K2Cu(C2O4)2·4H2O (P21/c); HSE06 hybrid DFT; sizes of the largest moments within atomic spheres (Cu): 0.75 μB
CaCr2F12 (P-1); HSE06 hybrid DFT; sizes of the largest moments within atomic spheres (Cr): 0.84 μB
monoclinic Sr8RhSi2O14 (No. 5); HSE06 hybrid DFT; sizes of the largest moments within atomic spheres (Rh): 0.58 μB
monoclinic RbLiWBr6 (No. 15); HSE06 hybrid DFT; sizes of the largest moments within atomic spheres (W): 1.35 μB
CaMg2Rh3O8 (R3m); HSE06 hybrid DFT; sizes of the largest moments within atomic spheres (Rh): 0.19 μB
trigonal RbInUBr6 (No. 163); HSE06 hybrid DFT; sizes of the largest moments within atomic spheres (U): 1.95 μB
Ba5Y8Mn4O21 (I4/m); HSE06 hybrid DFT; sizes of the largest moments within atomic spheres (Mn): 3.98 μB
orthorhombic MgZnV4O10 (No. 38); HSE06 hybrid DFT; sizes of the largest moments within atomic spheres (V): 0.71 μB
AgCd2(PO4)2 (P-1); HSE06 hybrid DFT; sizes of the largest moments within atomic spheres (Ag): 0.54 μB
tetragonal LiTlCoF6 (No. 102); HSE06 hybrid DFT; sizes of the largest moments within atomic spheres (Co): 2.66 μB
monoclinic NiRuP4 (No. 10); HSE06 hybrid DFT; sizes of the largest moments within atomic spheres (Ru): 0.33 μB
Cs2Fe2P3O8F7 (Aea2); HSE06 hybrid DFT; sizes of the largest moments within atomic spheres (Fe): 4.03 μB; sizes of the largest moments within atomic spheres (F): 0.14 μB
rhombohedral PdRhF6 (No. 148); HSE06 hybrid DFT; sizes of the largest moments within atomic spheres (Pd): 0.65 μB; sizes of the largest moments within atomic spheres (F): 0.10 μB
rhombohedral MgMn2F6 (No. 148); HSE06 hybrid DFT; sizes of the largest moments within atomic spheres (Mn): 4.21 μB
cubic Ba2Rh3O9 (No. 197); HSE06 hybrid DFT; sizes of the largest moments within atomic spheres (Rh): 0.72 μB; sizes of the largest moments within atomic spheres (O): 0.34 μB
tetragonal Mn2FeF8 (No. 121); HSE06 hybrid DFT; sizes of the largest moments within atomic spheres (Fe): 4.02 μB; sizes of the largest moments within atomic spheres (Mn): 3.78 μB